CsPbBr3 (I4/mcm), (100) surface, 16.6 Å film
functional: DFT (PBE)
computed direct band gap: 2.262 eV

chalcopyrite lithium indium ditelluride(110) surface, 9.2 Å film
functional: DFT (PBE)
surface energy σ: 0.28 J/m2

Pb₃SSeTe (Imm2, no. 44), (010) surface, thickness t = 9.5 Å
functional: DFT (PBE)
surface energy σ: 0.16 J/m2

W$_2$SSe$_3$ (P2/m, monoclinic)
functional: PET-OMat-S+D3(BJ) (machine-learned potential)
enthalpy of formation: -0.65 eV per atom

MnP-type nickel monosilicide(100) surface, 5.1 Å film
functional: DFT (PBEsol)
avg. NN distance r$_{NN}$: 2.263 Å
slab thickness between the outermost nuclei: 4.160 Å
minimum atomic pair distance r$_{min}$: 2.248 Å

Nb$_4$ScLaK$_2$O$_{12}$ (I4/mmm, tetragonal)
functional: DFT (PBEsol)
remark: doubtful: it includes the strain energy of another functional's geometry
enthalpy of formation: -2.62 eV per atom

ZrHf$_3$N$_4$ (P4/mmm, tetragonal), C-for-N substitution (C$_{\mathrm{N}}$) (next to 2 Hf and 4 Zr), 1 in 16
functional: DFT (PBEsol)
electronic DOS in a window of about ±0.4 eV centered on the Fermi energy: 0.294 states/eV per atom

AlBN$_2$(010) surface (Cm, monoclinic), 5.3 Å film
functional: DFT (PBE)
valence band maximum below the vacuum level: 5.02 eV

potassium aluminium tetrafluoride, (100)-oriented film, about 7 Å thick (on the ordered crystal's own axes), with H for the outermost F
functional: DFT (PBE)
valence band maximum below the vacuum level: 7.20 eV

Ag2F (P-3m1), (10-10) surface, 10.0 Å film
functional: DFT (PBE)
remark: doubtful: it includes the strain energy of another functional's geometry
surface energy σ: 0.48 J/m2

Ir$_5$Ru(100) surface (C2/m, monoclinic), 4.4 Å film
functional: r2SCAN meta-GGA
electronic DOS in a window of about ±0.2 eV centered on the Fermi energy: 1.274 states/eV per atom

YScO3 (R3c)
functional: SevenNet-l3i5 (machine-learned potential)
enthalpy of formation: -3.52 eV per atom

Mo4S3Te5 (P3m1), P substituting for Te (site 1 of 5), 1 in 15
functional: rev-vdW-DF2
energy of substitution: 0.11 eV

alpha-PbF2 (Pnma), (010) surface, 7.7 Å film
functional: DFT-LDA
electron affinity (EA): 2.55 eV

ScPdZnAl (F-43m)
functional: PET-OMAD-S (machine-learned potential)
enthalpy of formation: -0.69 eV per atom

Al$_{10}$Cu$_4$Ru (R-3m, rhombohedral)
functional: MACE-MPA-0 (machine-learned potential)
G$_{Hill}$: 45.84 GPa
Young's modulus E in the Hill approximation: 119.2 GPa
c$_{11}$: 162.8 GPa
c$_{12}$: 68.58 GPa
c$_{13}$: 65.41 GPa
c$_{33}$: 172.0 GPa

MoHfN$_2$ (P-6m2, hexagonal), Cr-for-Mo substitution (Cr$_{\mathrm{Mo}}$), 1 in 9
functional: DFT (PBEsol)
remark: doubtful
energy of substitution: -0.05 eV

Ti2RuAl3 (I-4m2), Ge substituting for Al (next to 6 Al and 6 Ti), 8.33% Ge
functional: DFT (PBEsol)
electronic DOS in a window of about ±0.4 eV centered on the Fermi energy: 0.543 states/eV per atom

La2NiSnO6 (P21/c), (010) surface, 5.8 Å film
functional: DFT (PBE)
avg. NN distance r$_{NN}$: 2.080 Å
slab thickness between the outermost nuclei: 4.990 Å
minimum atomic pair distance r$_{min}$: 1.972 Å

zinc blende SiGe
functional: optB86b-vdW
computed energy band gap: 0.59 eV
experimental value: Si0.5Ge0.5 (alloy, amorphous): optical gap = 1.45 eV (film, hydrogenated a-Si,Ge:H, about 50 at.% Ge, glow discharge, Tauc plot)

hafnium(III) nitride(10-10) surface (P6$_3$/mmc, hexagonal), 5.4 Å film
functional: DFT (PBEsol)
electronic DOS in a window of about ±0.2 eV centered on the Fermi energy: 0.337 states/eV per atom

GeSi$_5$(100) surface (I-4m2, tetragonal), 5.8 Å film, hydrogen-capped
functional: DFT-LDA
electron affinity (EA): 3.46 eV

SnGe$_3$Se$_4$, two-dimensional crystal
functional: revPBE
remark: doubtful: it relaxed to a cell whose proportions differ from the given one's by over 8%
computed energy band gap: 1.53 eV

dibarium nitride(11-20) surface (R-3m, rhombohedral), 11.8 Å film
functional: r2SCAN meta-GGA
surface energy σ: 0.27 J/m2

YSc$_4$N$_5$ (C2/m, monoclinic), neutral Sc-site vacancy (V$_{\mathrm{Sc}}$) (site 2 of 2), 50-atom cell
functional: r2SCAN meta-GGA
highest spin moment of any atom: 0.421 Bohr magnetons

B2 MnNi (Pm-3m, cubic), Pt-for-Ni substitution (Pt$_{\mathrm{Ni}}$), 1 in 16
functional: r2SCAN meta-GGA
remark: doubtful: it includes the strain energy of another functional's geometry
energy of substitution: -0.60 eV

TiZr$_2$Hf$_3$N$_6$(100) surface (C2/m, monoclinic), 9.5 Å film
functional: DFT (PBEsol)
work function Φ: 3.16 eV

MnSiSb$_2$(11-20) surface (P3m1, trigonal), 4.0 Å film
functional: DFT (PBEsol)
work function Φ: 4.65 eV

HfO2 (Pbca), P substituting for O (4-fold site), 1 in 32
functional: DFT (PBEsol)
net spin magnetic moment per cell: 1 Bohr magnetons
highest spin moment of any atom: 0.303 Bohr magnetons

ZrSi2 (Cmcm), (110) surface, 14.3 Å film
functional: DFT (PBEsol)
electronic DOS in a window of about ±0.2 eV centered on the Fermi energy: 0.343 states/eV per atom

WNb$_5$Ta$_2$C$_2$N$_6$ (I4mm, tetragonal)
functional: revTPSS
remark: doubtful: it includes the strain energy of another functional's geometry
ΔH$_{mix}$ relative to TaNb$_3$CN$_3$ (P4mm) and TaW$_3$CN$_3$ (P4mm): 22.71 meV per atom

AlAu$_2$, (110)-oriented film, about 9 Å thick, with Hf for the outermost Al
functional: DFT-LDA
electronic DOS in a window of about ±0.2 eV centered on the Fermi energy: 0.437 states/eV per atom